Computed values

r2SCAN+U gives monoclinic TiNiSiO5 [C2/m] a mass density of 3.74 g cm⁻³ and a formation energy ΔE_cp relative to the most competing phases of 36 meV/atom.
r²SCAN predicts that NiPtF6 [Fm-3m] has a mass density of 5.11 g cm⁻³, a formation energy ΔE_cp relative to the most competing phases of 96 meV/atom and an atomisation energy per atom of 3.69 eV/atom. In the lab, NiPtF6 (LiSbF6 type, R-3) shows a density of 6.35 g/cm³ (powder).
r2SCAN+rVV10 predicts that trigonal CrIn2Te6 [P-3m1] has a mass density of 6.67 g cm⁻³, a formation energy ΔE_cp relative to the most competing phases of 163 meV/atom, an atomisation energy per atom of 2.88 eV/atom and a Fermi-level density of states of 0.36 per eV per atom.
r2SCAN+rVV10 predicts that trigonal PdGeAs2 [P-3m1] has a mass density of 7.21 g cm⁻³, a formation energy ΔE_cp relative to the most competing phases of 315 meV/atom, an atomisation energy per atom of 3.61 eV/atom and a Fermi-level density of states of 0.44 per eV per atom.
r2SCAN+U gives monoclinic FeAgF5 [C2/c] a mass density of 4.34 g cm⁻³ and a formation energy ΔE_cp relative to the most competing phases of 19 meV/atom.
r²SCAN predicts that Re3OsN [Pmma] has a mass density of 20.12 g cm⁻³, a formation energy ΔE_cp relative to the most competing phases of -5 meV/atom, an atomisation energy per atom of 7.21 eV/atom and a Fermi-level density of states of 0.35 per eV per atom.
r2SCAN+rVV10 gives cubic Cu3SF [P213] a mass density of 5.74 g cm⁻³, a formation energy ΔE_cp relative to the most competing phases of 94 meV/atom and an atomisation energy per atom of 3.87 eV/atom.
r2SCAN+U gives triclinic Mo16YO44 [P1] a mass density of 4.06 g cm⁻³ and a formation energy ΔE_cp relative to the most competing phases of 3 meV/atom.
r2SCAN+rVV10 predicts that orthorhombic Cu2AgSbO4 [Immm] has a mass density of 6.43 g cm⁻³, a formation energy ΔE_cp relative to the most competing phases of 299 meV/atom, an atomisation energy per atom of 3.91 eV/atom and a Fermi-level density of states of 0.24 per eV per atom.
r2SCAN+rVV10 gives trigonal AlSbSiO6 [P3] a mass density of 4.38 g cm⁻³, a formation energy ΔE_cp relative to the most competing phases of 76 meV/atom and an atomisation energy per atom of 5.69 eV/atom.
r2SCAN+rVV10 gives triclinic RuBiO5 [P-1] (no spin) a mass density of 7.54 g cm⁻³, an atomisation energy per atom of 4.33 eV/atom and a Fermi-level density of states of 0.582 per eV per atom.
r2SCAN+U predicts that triclinic HfNiCuO4 [P-1] has a mass density of 8.24 g cm⁻³ and a formation energy ΔE_cp relative to the most competing phases of 70 meV/atom.
r2SCAN+rVV10 predicts that beta-PbO [Pbcm] has a mass density of 9.64 g cm⁻³ and an atomisation energy per atom of 4.24 eV/atom. In experiments on it, the density is 9.45 g/cm³ (β) and the cohesive energy is 3.4134 eV per atom (yellow, 0 K).
r2SCAN+rVV10 predicts that orthorhombic Pd2S [Pmma] has a mass density of 8.32 g cm⁻³, a formation energy ΔE_cp relative to the most competing phases of 53 meV/atom, an atomisation energy per atom of 4.28 eV/atom and a Fermi-level density of states of 0.19 per eV per atom.
r2SCAN+rVV10 gives GeTeSe [P21/c] a mass density of 4.56 g cm⁻³, a formation energy ΔE_cp relative to the most competing phases of 31 meV/atom and an atomisation energy per atom of 3.23 eV/atom. Experimentally, GeTeSe (β) has a density of 5.2 g/cm³ (phase obtained by shock compression).
r²SCAN gives WRe2C2 [P63/mmc] a mass density of 17.40 g cm⁻³, a formation energy ΔE_cp relative to the most competing phases of 26 meV/atom, an atomisation energy per atom of 7.75 eV/atom and a Fermi-level density of states of 0.23 per eV per atom.
r2SCAN+rVV10 predicts that rock-salt MgS [Fm-3m] has a mass density of 2.68 g cm⁻³ and an atomisation energy per atom of 4.15 eV/atom. Measurements on MgS (Fm-3m) find a density of 2.68 g/cm³ (pycnometry) and a cohesive energy of 4 eV per atom (from formation heats).
r2SCAN+rVV10 gives rhombohedral SnSb2Te [R-3m] a mass density of 6.35 g cm⁻³, a formation energy ΔE_cp relative to the most competing phases of 10 meV/atom, an atomisation energy per atom of 3.02 eV/atom and a Fermi-level density of states of 0.04 per eV per atom.
r²SCAN predicts that monoclinic PdCuAgO2 [P2] has a mass density of 7.74 g cm⁻³, a formation energy ΔE_cp relative to the most competing phases of 146 meV/atom and an atomisation energy per atom of 3.73 eV/atom.
r²SCAN gives hexagonal Cu3Pd2K [P6/mmm] a mass density of 7.33 g cm⁻³, a formation energy ΔE_cp relative to the most competing phases of 156 meV/atom, an atomisation energy per atom of 3.40 eV/atom and a Fermi-level density of states of 0.29 per eV per atom.
r²SCAN predicts that trigonal RuBiSrO6 [P312] has a mass density of 6.09 g cm⁻³, a formation energy ΔE_cp relative to the most competing phases of 20 meV/atom and an atomisation energy per atom of 4.62 eV/atom.
r²SCAN predicts that rock-salt TaC [Fm-3m] has a mass density of 14.43 g cm⁻³, a formation energy ΔE_cp relative to the most competing phases of -30 meV/atom, an atomisation energy per atom of 8.47 eV/atom and a Fermi-level density of states of 0.30 per eV per atom. Experiment gives it a density of 14.53 g/cm³ (NaCl type, theoretical density) and a cohesive energy of 1635 kJ/mol (B1).
r²SCAN gives monoclinic Ag2PdMo [C2/m] a mass density of 10.69 g cm⁻³, a formation energy ΔE_cp relative to the most competing phases of 57 meV/atom, an atomisation energy per atom of 3.87 eV/atom and a Fermi-level density of states of 0.47 per eV per atom.
r2SCAN+rVV10 predicts that LaOsCl [P-3m1] has a mass density of 7.51 g cm⁻³, an atomisation energy per atom of 6.05 eV/atom and a Fermi-level density of states of 0.434 per eV per atom.
r2SCAN+rVV10 predicts that trigonal Ni2Sb2Te5 [P-3m1] has a mass density of 7.20 g cm⁻³, a formation energy ΔE_cp relative to the most competing phases of 43 meV/atom, an atomisation energy per atom of 3.27 eV/atom and a Fermi-level density of states of 0.32 per eV per atom.
r²SCAN predicts that orthorhombic BiWNb5Ta [Pmm2] has a mass density of 11.66 g cm⁻³, a formation energy ΔE_cp relative to the most competing phases of 72 meV/atom, an atomisation energy per atom of 6.28 eV/atom and a Fermi-level density of states of 0.73 per eV per atom.
r²SCAN gives monoclinic AlLi3F6 [C2/m] a mass density of 2.83 g cm⁻³, a formation energy ΔE_cp relative to the most competing phases of 48 meV/atom and an atomisation energy per atom of 4.79 eV/atom.
r2SCAN+rVV10 predicts that triclinic WRuCoTe6 [P-1] (no spin) has a mass density of 8.99 g cm⁻³, an atomisation energy per atom of 4.06 eV/atom and a Fermi-level density of states of 0.352 per eV per atom.
r²SCAN gives orthorhombic Ir5Mo4Ge [Cmcm] a mass density of 15.96 g cm⁻³, a formation energy ΔE_cp relative to the most competing phases of 67 meV/atom, an atomisation energy per atom of 6.48 eV/atom and a Fermi-level density of states of 0.48 per eV per atom.
r2SCAN+U gives Cu2SiO4 [P4/nmm] a mass density of 4.41 g cm⁻³.
r²SCAN predicts that rhombohedral Ga7B3 [R-3] has a mass density of 5.31 g cm⁻³, a formation energy ΔE_cp relative to the most competing phases of 55 meV/atom, an atomisation energy per atom of 3.79 eV/atom and a Fermi-level density of states of 0.16 per eV per atom.
r²SCAN gives Nb4MnFeGe [P2/m] a mass density of 8.38 g cm⁻³, a formation energy ΔE_cp relative to the most competing phases of 36 meV/atom, an atomisation energy per atom of 5.56 eV/atom and a Fermi-level density of states of 0.60 per eV per atom.